First-principles data

* Zr2AuZn2 (space group P4/mbm, No. 127): r2SCAN real part of the dielectric constant at a wavelength of 633 nm 1.2, Im(ε) at 633 nm 24
* Mg2As (space group I4/mmm, No. 139): r2SCAN real part of the dielectric constant at a wavelength of 633 nm 23, Im(ε) at 633 nm 12
* LaPtH5 (space group C2/c, No. 15): r2SCAN real part of the dielectric constant at a wavelength of 633 nm 5.8, Im(ε) at 633 nm 4.7
* Mg3Pt5 (space group Cmmm, No. 65): r2SCAN real part of the dielectric constant at a wavelength of 633 nm -5.7, Im(ε) at 633 nm 20